polar Pca2₁ Hf0.5Zr0.5O2 containing Pr on 6.25% of cation sites together with compensating O-site vacancies on 1.56% of O sites, zero pressure, one Hf15Zr15Pr2O63 SQS / r²SCAN+rVV10 / mean atomic charge of Pr from Bader analysis: 2.21 e / mean atomic charge of Hf from Bader analysis: 2.73 e / mean atomic charge of Zr from Bader analysis: 2.68 e / mean atomic charge of O from Bader analysis: -1.36 e
monoclinic HfO2 [P2_1/c], H_i-W_Hf complex, net magnetization 0 μB (q = +3), 1 μB (q = +2) / HISS (remark: the pair isn't bound at some charges; such barriers missed their lab check, and real ones can be far lower) / electron capture barrier E_b (classical, CCD, initial charge state q = +3): 1.68 eV / E_b (Marcus), electron capture, q = +3: 1.74 eV
amorphous In-Ga-Zn oxide (In:Ga:Zn = 3:2:1), O atom (bonded to 1 In and 2 Ga at 1.84 to 2.06 Å), defect-free, quenched sample 6 / LAK on r²SCAN geometries (remark: such values missed their lab check; a learned potential made the glass) / NQCC C_Q for ¹⁷O: 5.17 MHz
BN [F-43m], V_B-Mg_B complex, in the lowest-lying minimum on its diffusion path / HSE06 (remark: the pair may not be bound; not checked against measurements) / trace of the relaxation volume tensor for q = -4, E_F at the VBM: 14.7 Å³ / relaxation volume in charge state -4 with the Fermi level at the conduction band minimum: 12.5 Å³
gas-phase reaction HfCpCl3 + cyclo[CH2SiH2CH2SiH2] → Hf(CH2SiH2CH2SiH2(cyclo[CHCHCHCHCH]))Cl3, second reactant: a molecular model of a carbosilane ring of two Si; surface modeled: a low-k organosilicate / transition-state theory with Eckart tunneling on PBE0-D3(BJ)//ωB97X-D3(BJ) (remark: not checked against measurements; another of the model's groups binds in the highest saddle, which may lie too low) / log10 of the high-pressure-limit rate constant (cm³ molecule⁻¹ s⁻¹) at 100 °C: -42.7 / log10 of the high-pressure-limit rate constant (cm³ molecule⁻¹ s⁻¹) at 200 °C: -37.1 / log10 of the high-pressure-limit rate constant (cm³ molecule⁻¹ s⁻¹) at 300 °C: -33.5 / log10 of the high-pressure-limit rate constant (cm³ molecule⁻¹ s⁻¹) at 400 °C: -30.8
the gas-phase ligand exchange Ti(N(CH3)2)3Cp + Zn(C2H5)2 → Ti(N(CH3)2)2(C2H5)Cp + Zn(N(CH3)2)(C2H5) / PBE0-D3(BJ)//ωB97X-D3(BJ) (remark: not checked against measurements; part of the path wasn't followed, so the barrier may be higher) / enthalpy of the singlet transition state relative to the separated reactants at 298 K: 74.1 kJ mol⁻¹
second transition state in the aqueous cleavage of the Sn-O bond of Sn(CH3)2(OH)-OSn(OH)2CH3 (a cluster model of a tin-oxo resist) by HF with H3O⁺, 3 further explicit waters, etchant at 1 mol/L, its parts already together, a path on which the metal first binds the new group; at this point: Sn-O forms and Sn-O breaks / ωB97M-V/SMD//B3LYP-D4 / Sn(central)–O(leaving) Wiberg index: 0.09 / IAO-derived charge of the tin center: 1.75 e / IAO charge q(O) of the leaving atom: -0.88 e / Sn-O Wiberg bond order (forming bond): 0.24
shorted capacitor of polar (Pca21) Hf0.5Zr0.5O2 (001) on Ti-ended TiN(111) and under Pd(111), 8 cation planes thick, ordered alloy, rock-salt TiN and fcc Pd strained to fit the film, abrupt single-domain model, polarization counted from cubic fluorite, polarized toward the top interface / r²SCAN+rVV10 (remark: not checked against measurements; the top electrode is strained by up to 5.4%) / out-of-plane polarization at the film center normalized to the bulk value: 134 %
the reaction CHCCHCHCHC* → CCHCHCHCC* + H* on Al/Ru-terminated RuAl(110) / RPBE//rev-vdW-DF2 (remark: not checked against measurements) / reaction energy relative to isolated adsorbed species, without coadsorbate interactions: 0.08 eV
OH-terminated α-cristobalite SiO2(101) with 4.9 single Si-OH groups per nm², band of the bend of OH bonded to Si (mixed with the Si-O stretch of OH bonded to Si; one mode per cell) at the reacting site after the step O-H* + Hf(MeCp)2Me(OMe) → O-Hf(MeCp)2Me* + MeOH, 1.6 nm² supercell / rev-vdW-DF2 (remark: such values missed their lab check in r2SCAN+rVV10; the product may have lower forms) / harmonic vibrational wavenumber ν̃: 874 cm⁻¹
Ni3Si [Pm-3m], Ag_Si defect, chemical-potential range limited by precipitation of the pure elements or by vacancies forming spontaneously, without other compounds as competing phases / optB86b-vdW on r²SCAN geometries (remark: not checked against measurements) / heat of solution of bulk silver at the Ni-rich limit: 1.44 eV / heat of solution of bulk silver at the Si-rich limit: 3.24 eV
Cu2O [Pn-3m], Cl on O's site next to Na on Cu's site, charge +1, atom: Na with 3 O at 2.14 to 2.32 Å, 1 Cl at 2.51 Å and 2 Cu at 2.61 to 2.67 Å, part of the defect / r2SCAN / QTAIM atomic charge of Na in the ground state: 0.84 e
missing O atom near the interface of an Al2O3 film on GaN(0001), 4.8 Å inside the a-Al2O3 layer, measured from interface 1 with the Ga-face (0001) of GaN / r2SCAN (remark: one site in one model; a metastable level in HSE06; the same calculation in HSE06 missed its lab check) / ε(+1/0) − E_VBM, GaN: 1.13 eV
zero-bias MIM junction of FE Hf0.5Zr0.5O2(111) (Pca2_1) with Ru(0001) on both sides, 6 cation planes thick, ordered alloy, hcp Ru strained to fit the film, abrupt single-domain model, polarization counted from cubic fluorite, with Mg in place of all the outermost cations and 1 O removed for each outermost cation at its top interface, polarized toward the top interface, at the interface that the polarization points away from / r²SCAN+rVV10 (remark: not checked against measurements) / surface density of contacts between the film's Hf and the electrode's Ru: 15.5 per nm² / shortest contact distance between film Hf and electrode Ru atoms: 3.00 Å / mean interfacial bond length between film Hf and electrode Ru: 3.43 Å
one Br atom on free-standing graphene with a divacancy whose 4 rim atoms are replaced by N and O in turn, where it comes down on the surface / r²SCAN+rVV10 / highest harmonic wavenumber of the guest with the sheet frozen: 108 cm⁻¹
bare Ru(0001), band of the Mo-O stretch of O bonded to Mo (one mode per cell) at the reacting site after the step MoO2Cl* → MoO2* + Cl* (earlier: MoO2Cl2 dissociates at its bond to Cl), 1.0 nm² cell / PBEsol (remark: not checked against measurements; the product may have lower forms) / infrared band strength per cell for out-of-plane polarisation: 74 km/mol